Computed values

| compound | symmetry | method | formation energy per atom [eV/atom] |
|---|---|---|---|
| ScNiAl2 | Cmcm | N12 | -0.69 |